Simulation summary

With r2SCAN+rVV10, we obtain for InCsSbTe (C2/c, #15) an energy of formation of -0.67 eV per atom.
With r2SCAN+rVV10, we obtain for Li4Ho3ScTe8 (R-3m) an energy of formation of -1.48 eV per atom.
With PBEsol, we obtain for Pr2PdTiO7 (Imma) an energy of formation of -2.56 eV per atom.
With r2SCAN, we obtain for Ga2Ti5O3 (R3m) an energy of formation of -1.67 eV per atom.
Calculations on Rh₃Nb (Pm-3m, #221) (spin-restricted) with r2SCAN yield an energy of formation of -0.57 eV per atom.
Calculations on V₇Ti₁₆CuO₄₀ (P-1, #2) with r2SCAN+U yield an energy of formation of -3.00 eV per atom.
With r2SCAN, we obtain for W₃Ta (Cmcm, #63) an energy of formation of -0.08 eV per atom.
With r2SCAN, we obtain for RhRbGe (P4/nmm, #129) an energy of formation of -0.45 eV per atom.
Calculations on SnTi₃₆MgSi₁₆N₁₈ (P-6m2, #187) with r2SCAN yield an energy of formation of -1.29 eV per atom.
With r2SCAN, we obtain for Y8AlSi2O16(AsO4) (P1) an energy of formation of -3.46 eV per atom.
Calculations on Zr₃Hf₂RbN₆ (P-6m2, #187) with r2SCAN yield an energy of formation of -1.73 eV per atom.
Calculations on MgSe (I4/m, #87) with r2SCAN+rVV10 yield an energy of formation of -1.44 eV per atom. Experimentally, MgSe (phase not stated) has a formation enthalpy of -272.9 kJ/mol.